* tetragonal barium tantalum tin oxide Ba2TaSnO6 (P4/mmm, No. 123): HSE06 hybrid DFT cell volume per atom 14 Å3/atom
* orthorhombic MgCd3S2Te2 (Fmm2, No. 42): DFT-LDA ΔHf -0.6 eV/atom
* trigonal PtPd2 intermetallic (P-3m1, No. 164): r2SCAN meta-GGA lowest optical phonon frequency at Γ (imaginary shown as negative) 74.05 cm^-1
* tetragonal BaSr2Zn intermetallic (I4/mmm, No. 139): r2SCAN meta-GGA lowest optical phonon frequency at Γ (imaginary shown as negative) 47.14 cm^-1